DFT results

Crystal	Space group	System	Theory	Workfunction [eV]
Ru3Ga	I4/mmm	(100) surface plane, 7.4 Å film	DFT (r2SCAN)	4.8